compound & space group & case & method & remark & result & expt. \\
\hline
tin ditelluride (SnTe2) & - & ultrathin sheet, parallel-stacked bilayer with Te directly above non-interfacial Te & RPBE+D3 & - & work function φ 4.86 eV & - \\
MgPtTlSi & P63mc & - & LAK & - & density of states N(E) averaged over approximately EF ± 0.4 eV 0.272 states/eV per atom & - \\
Al1 Cd1 In1 S4 & - & ultrathin sheet, two monolayers in the same orientation, sulfur above sulfur & PBE+D3(BJ) & doubtful & electron affinity (EA) 4.16 eV & - \\
Al1 Bi2 O6 Sc1 & R3, no. 146 & superlattice period 2 + 2 & LAK & - & theoretical band gap 3.60 eV & - \\
Au2 Pd1 Pt1 & P-6m2, no. 187 & superlattice period 2 + 2 & AM05 & doubtful: it includes the strain energy of another functional's geometry & enthalpy of formation 0.04 eV/atom & - \\
ordered Hf0.5Zr0.5WC & P3m1, no. 156 & superlattice period 2 + 2 & GGA-PBE & - & density of states N(E) averaged over approximately EF ± 0.4 eV 0.493 states/eV per atom & - \\
ordered Zr0.5Ti0.5Cl4 & P-1, no. 2 & superlattice period 2 + 2 & vdW-DF-cx & doubtful: it includes the strain energy of another functional's geometry & enthalpy of formation -1.84 eV/atom & - \\
Be1 Br1 Cl1 & Ima2, no. 46 & superlattice period 1 + 1 & r2SCAN+rVV10 & - & compression modulus 13 GPa & - \\
F1 Mn1 N1 & Cmmm, no. 65 & - & PBEsol+U & - & magnetic moment per atom 1.00 μB/atom & - \\
cadmium(II) bromide (CdBr2) & - & ultrathin sheet, parallel-stacked bilayer with Br directly above non-interfacial Br & LDA+SOC & - & theoretical direct gap Eg,dir 2.613 eV & - \\
Ge2 Ta1 Zr1 & Pmmm, no. 47 & - & GGA-PBEsol & - & density of states N(E) averaged over approximately EF ± 0.4 eV 0.499 states/eV per atom & - \\
FeCoB2 & Amm2 & - & GGA-PBEsol & - & volume per atom 7.6 A^3/atom & - \\
ordered ZrGe0.5Si0.5O4 & Pm, no. 6 & - & GGA-PBEsol & - & enthalpy of formation -2.75 eV/atom & - \\
ordered HgSe0.5Te0.25S0.25 & P3m1, no. 156 & superlattice period 1 + 1 & MACE-MPA-0 (machine-learned potential) & - & compression modulus 39 GPa & - \\
molybdenum diselenide (MoSe2) & - & ultrathin sheet, 2L, θ = 180°, Se-over-hollow registry & rev-vdW-DF2 & - & unit-cell edge length a 3.303 Å; average nearest-neighbor distance ⟨dNN⟩ 2.539 Å; thickness between the outermost atoms 9.946 Å; distance between the centres of the two layers 6.594 Å & - \\
Ge1 N2 O1 Si1 & Cm, no. 8 & superlattice period 1 + 1 & RPBE & doubtful & reciprocal of the direction-averaged inverse hole effective mass 2.646 m0 & - \\
ordered Sn0.25Ge0.75S0.5Se0.5 & Pm, no. 6 & - & DFT-LDA & - & reciprocal of the direction-averaged inverse hole effective mass 0.315 m0 & - \\
VS2 & - & sheet & PBE+D3(BJ) & - & enthalpy of formation -0.89 eV/atom & - \\
MnFeCoNi & Pmmm & 2 + 2 superlattice & WC & - & density of states N(E) averaged over approximately EF ± 0.4 eV 1.246 states/eV per atom; near-EF spin polarization -15.34 %; maximum local spin moment 2.739 μ_B & - \\
Ba1 Ni2 P2 & I4/mmm, no. 139 & - & revPBE & - & theoretical band gap 0.00 eV & band gap 0 eV (122 type, a metal, no gap) \\
ordered AgGa0.5Al0.5Se2 & I-4, no. 82 & - & PET-OMAD-S (machine-learned potential) & - & compression modulus 58 GPa & - \\
ordered GaSe0.5S0.5 & - & ultrathin sheet, parallel bilayer, S-on-Se stacking & DFT-LDA & doubtful & electron affinity (EA) 4.14 eV & - \\
Pd1 Pt1 Si2 & Pmn21, no. 31 & superlattice period 2 + 2 & GGA-PBE & doubtful: it includes the strain energy of another functional's geometry & enthalpy of formation -0.56 eV/atom & - \\
Cu3Se2 & P4mm & - & GGA-PBEsol & - & density of states N(E) averaged over approximately EF ± 0.4 eV 0.465 states/eV per atom & - \\
K2PtC2 & P-3m1 & - & rSCAN & - & effective mass of electrons 0.25 m0 & - \\
FeNiSeTe & P-6m2 & 2 + 2 superlattice & GGA-PBE & - & magnetic moment per atom 0.59 μB/atom & - \\
Hg1 Pb1 S1 Te1 & P3m1, no. 156 & - & r2SCAN meta-GGA & - & mass density 6.738 g/cm3; average nearest-neighbor distance ⟨dNN⟩ 2.777 Å; unit-cell edge length a 4.289 Å; lattice constant c 8.777 Å; nearest-neighbor distance averaged over Pb atoms 3.013 Å & - \\
Cu1 Ir1 & P4/nmm, no. 129 & superlattice period 2 + 2 & PET-OMAD-S (machine-learned potential) & - & enthalpy of formation 0.05 eV/atom & - \\
S1 Ta1 Te1 & - & ultrathin sheet, two monolayers in the same orientation, sulfur above sulfur & PBE+D3(BJ) & - & density of states N(E) averaged over approximately EF ± 0.2 eV 0.707 states/eV per atom; bilayer binding energy 0.641 J/m² & - \\
ordered Cd0.25Hg0.25Zn0.5Se0.5Te0.5 & Pmm2, no. 25 & superlattice period 2 + 2 & GGA-PBEsol & - & mass density 6.353 g/cm3; average nearest-neighbor distance ⟨dNN⟩ 2.563 Å; unit-cell edge length a 4.265 Å; lattice parameter b 17.23 Å; lattice constant c 6.097 Å; average distance between Cd and its 4 nearest neighbours 2.704 Å & - \\
Hf1 S4 Se4 Sn3 & R3m, no. 160 & superlattice period 1 + 1 & LAK & - & reciprocal of the direction-averaged inverse hole effective mass 0.590 m0 & - \\
C1 N1 Nb1 Zr1 & Pmmm, no. 47 & superlattice period 3 + 3 & WC & - & density of states N(E) averaged over approximately EF ± 0.4 eV 0.378 states/eV per atom & - \\